formula; symmetry; method; result
BeNa₂Se₂; Ibam; DFT-r2SCAN; "rms displacement at 298 K (Na, a) 0.153 Å; rms displacement at 298 K (Na, b) 0.142 Å; rms displacement at 298 K (Na, c) 0.148 Å; rms displacement at 298 K (Be, a) 0.117 Å; rms displacement at 298 K (Be, b) 0.120 Å; rms displacement at 298 K (Be, c) 0.111 Å"
LiO₆OsSr₃; R-3c; DFT-r2SCAN; "rms displacement at 298 K (Li, c) 0.130 Å; rms displacement at 298 K (Li, perpendicular to c) 0.164 Å; rms displacement at 298 K (Sr, c) 0.076 Å; rms displacement at 298 K (Sr, perpendicular to c) 0.076 Å; rms displacement at 298 K (Os, c) 0.058 Å; rms displacement at 298 K (Os, perpendicular to c) 0.058 Å"